[LDA] tetragonal (P42/nmc) ZrO2 with Sb on 6.25% of the cation sites and compensating vacancies on 1.56% of the O sites, stress-free, one quasi-random Zr30Sb2O63 cell (remark: the same calculation in r2SCAN+rVV10 missed its lab check): ΔE vs. Pca2_1 = -9.6 meV per formula unit
[LDA] B-doped m-HfO2 (P21/c), 6.25 cat% B, with 1.56% compensating O vacancies, σ = 0, single SQS configuration, Hf30B2O63 (remark: not checked against measurements): ΔE vs. Pca2_1 = -50.5 meV per formula unit
[HSE06 on r²SCAN+rVV10 geometries] m-ZrO2 (P21/c) with 12.5 cat.% Ge clustered on adjacent cation sites, Zr28Ge4O64 periodic cell, no epitaxial constraint, relaxed lattice (remark: not checked against measurements; the monoclinic phase is strongly distorted): ΔE vs. Pca2_1 = -30.1 meV per formula unit
[r2SCAN] antipolar orthorhombic (Pbca) Hf0.5Zr0.5O2 with Al on 6.25% of the cation sites, compensating vacancies on 1.56% of the O sites and uncompensated vacancies on 3.12% of the O sites, stress-free, one quasi-random Hf15Zr15Al2O61 cell (remark: not checked against measurements): ΔE vs. Pca2_1 = 4.8 meV per formula unit